Computed values

hexagonal Y3IrCuNiAl3 in #190 was studied in MS-B86bl (remark: doubtful: it includes the strain energy of another functional's geometry), where its energy per atom referenced to the P-6 atomic arrangement equals 3.600 meV/atom.